Calculated properties

HSE06 ΔSCF on r2SCAN+rVV10 geometries run on monoclinic HfO₂(1̄11) hydroxylated to 2.3 bridged and 2.3 terminal OH groups/nm², surface O atom (bonded to H and Hf, and to Hf of the adsorbate; donating an H bond to N; 0.1 Å above the adsorbate-free surface's top heavy atom) beside intact adsorbed Hf(NEt2)4, adsorbed at an areal density of 0.57/nm² (remark: its lab check passed, but had no case like this; at best metastable, as a reacted form is lower) finished: core-level O 1s binding energy (from the vacuum level of the adsorbate-free surface, calibrated to one measured line) = 535.70 eV, core-level O 1s binding-energy shift (relative to the substrate's own line) = 0.51 eV
RPBE on r2SCAN+rVV10 geometries run on a shorted capacitor of wurtzite Al0.75Y0.25N (0001) between Zr-ended ZrN(111) electrodes, 8 cation planes thick, ordered alloy with zigzag chains of the rarer cation, rock-salt ZrN strained to fit the film, abrupt single-domain model (remark: the same calculation in HSE06 missed its lab check; carriers spilled into the film in r2SCAN+rVV10, so barriers and fields reflect a pinned band edge, not the interface) finished: electron barrier (interface that the polarization points away from) = -0.52 eV, electron barrier (interface that the polarization points toward) = 1.08 eV, hole barrier (interface that the polarization points away from) = 3.36 eV, hole barrier (interface that the polarization points toward) = 1.76 eV
r2SCAN+rVV10 run on O-precovered W(110) (θ_O = 0.5 ML, 2×1, threefold hollows) after F adsorption to a coverage of 7.1 nm⁻², reaction 1/2 F2(g) → F(surface), 1.13 nm² surface cell (remark: this method missed its lab check; a rebuilt layer, which a real surface needn't reach) finished: mean reaction energy (from zero up to this coverage) = -3.94 eV, mean reaction energy (from 3.5 per nm² up to this coverage) = -3.80 eV
PBEsol ΔSCF on r2SCAN+rVV10 geometries run on hydroxylated wurtzite ZnO(0001), with 5.6 bridging OH per nm², Ga atom (in C2H7GaNO; bonded to O and N, and to 2 O of the surface) of the adsorbed product of the step O-Ga(NMe2)2* + H2O → O-Ga(NMe2)(OH)* + HNMe2 (earlier: Ga(NMe2)3 monomer binds at O-H and loses NMe2 as HNMe2), coverage 0.92 per nm² (remark: its lab check passed, but had no case like this; the slab has an unscreened polarization field; the slab's own field lowers the top's lines by roughly 0.2 eV against the substrate's; its calibration, in a metal, may not carry over; the product may have lower forms) finished: core-level Ga 2p3/2 binding energy (from the vacuum level of the adsorbate-free surface, calibrated to one measured line) = 1119.77 eV
HSE06 run on diamond cubic Si (#227), substitutional Pt atom complexed with Li at an interstitial site (Pt_{Si}–Liᵢ), most favourable atomic arrangement for each defect charge (remark: the spin is unsure) finished: transition level above valence band (+1/0) = 0.51 eV, pressure coefficient of the transition level's height above the valence band (+1/0) = 3 meV/GPa, pressure coefficient of the transition level's depth below the conduction band (+1/0) = -21 meV/GPa
G0W0@ωB97X-D3(BJ)//ωB97X-D3(BJ) run on gaseous C6F14, name: perfluorohexane (remark: not checked against measurements) finished: binding energy of occupied level 25 (counted from the highest, with levels of like energy grouped) = 40.8 eV
PBEsol run on bare Mo(110), band of the antisymmetric C-H stretch of CH3 bonded to three Mo (the higher in wavenumber of 2 such; one mode per cell) at the reacting site before the step Me* + H* → CH4 (earlier: CH4 dissociates at a bond to H), 1.1 nm² cell finished: mean length of the stretching bonds = 1.128 Å
r²SCAN run on molybdenite (MoS₂) (#194), Se substitutional on S complexed with H at an interstitial site (Se_{S}–Hᵢ), 2H polytype, at the measured lattice, charge 0, C1 symmetry, atom: the defect's H, with 1 S as neighbours finished: on-site force constant (stiffest axis, with all other atoms held) = 15.6 eV/Å², on-site force constant (middle axis, with all other atoms held) = 1.42 eV/Å², on-site force constant (softest axis, with all other atoms held) = 1.05 eV/Å², harmonic zero-point energy with H less that with D = 57 meV